Simulation summary

When Zn at the coincidence interface of Cu(111) with Al-terminated wurtzite AlN(0001) (most stable site, one solute atom per 0.72 nm², matched at 13:9 surface cells, rotated by 13.9°, AlN strained by -2.2% and -2.2%) is calculated with DFT-r2SCAN (remark: an idealized interface, with no sites tried inside the AlN), the nearest Cu neighbour distance from the Zn solute is 2.54 Å, the q<sub>Bader</sub> of the Zn solute is 0.25 e and the zinc solute atomic volume from Voronoi analysis is 11.9 Å3.